{"formula": "Cd6SSe2Te3", "sg": "Pmm2", "xc": "r2SCAN", "remark": "doubtful", "average electronic part of the relative permittivity": 7.012, "isotropically averaged refractive index n(λ → ∞)": 2.648}
{"formula": "ZrTiPd2Si2", "sg": "#115", "xc": "N12", "remark": "doubtful", "average electronic part of the relative permittivity": 20.73, "isotropically averaged refractive index n(λ → ∞)": 4.553}
{"formula": "MgZnSSe", "sg": "Pm", "xc": "N12", "average electronic part of the relative permittivity": 5.126, "isotropically averaged refractive index n(λ → ∞)": 2.264}
{"formula": "wurtzite AlSb", "sg": "#186", "xc": "PBEsol", "remark": "doubtful", "average electronic part of the relative permittivity": 11.71, "isotropically averaged refractive index n(λ → ∞)": 3.421, "expt.": "AlSb (F-43m): refractive index = 3.4 (approximate); AlSb (cubic, F-43m): electronic permittivity = 10.24"}
{"formula": "CaZn2O3", "sg": "#156", "case": "at 3 gigapascals", "xc": "PBEsol", "remark": "doubtful", "average electronic part of the relative permittivity": 4.542, "isotropically averaged refractive index n(λ → ∞)": 2.131}
{"formula": "BeCd3S2Te2", "sg": "R3m", "xc": "r2SCAN", "remark": "doubtful", "average electronic part of the relative permittivity": 6.555, "isotropically averaged refractive index n(λ → ∞)": 2.560}
{"formula": "Mg2SnSiN4", "sg": "#121", "xc": "EV93", "average electronic part of the relative permittivity": 5.027, "isotropically averaged refractive index n(λ → ∞)": 2.242}
{"formula": "Sc3In2N5", "sg": "#71", "case": "biaxially strained by +3% in the (100) plane, cell otherwise fixed", "xc": "PBEsol", "remark": "doubtful", "average electronic part of the relative permittivity": 10.47, "isotropically averaged refractive index n(λ → ∞)": 3.236}
{"formula": "Mg2PAs3", "sg": "#36", "xc": "GAM", "remark": "doubtful", "average electronic part of the relative permittivity": 11.30, "isotropically averaged refractive index n(λ → ∞)": 3.361}
{"formula": "Mg2CdZnO4", "sg": "P3m1", "case": "+2.4% biaxial strain in the (0001) plane, other dimensions held", "xc": "r2SCAN", "remark": "doubtful", "average electronic part of the relative permittivity": 3.805, "isotropically averaged refractive index n(λ → ∞)": 1.951}
{"formula": "Al7PSb6", "sg": "I-4m2", "xc": "N12", "remark": "doubtful", "average electronic part of the relative permittivity": 11.16, "isotropically averaged refractive index n(λ → ∞)": 3.341}
{"formula": "CsAuTe", "sg": "Cmcm", "xc": "PBEsol", "average electronic part of the relative permittivity": 5.074, "isotropically averaged refractive index n(λ → ∞)": 2.252}
{"formula": "TiSiO4", "sg": "Pmmm", "case": "-2% biaxial strain in the (001) plane", "xc": "PBEsol", "remark": "doubtful", "average electronic part of the relative permittivity": 5.760, "isotropically averaged refractive index n(λ → ∞)": 2.400}
{"formula": "AuRhO2", "sg": "P63/mmc", "xc": "N12", "remark": "doubtful", "average electronic part of the relative permittivity": 13.52, "isotropically averaged refractive index n(λ → ∞)": 3.676}
{"formula": "zinc-blende GaN", "case": "-2.4% uniaxial strain parallel to [110]", "xc": "LDA", "average electronic part of the relative permittivity": 5.887, "isotropically averaged refractive index n(λ → ∞)": 2.426, "expt.": "unstrained GaN (zinc blende, F-43m): electronic permittivity = 5.35 (single crystal, 300 K); unstrained GaN (zincblende, F-43m): refractive index = 2.5 (at 413 nm)"}
{"formula": "CsMg3CdBi3", "sg": "Pmm2", "xc": "EV93", "remark": "doubtful", "average electronic part of the relative permittivity": 12.10, "isotropically averaged refractive index n(λ → ∞)": 3.478}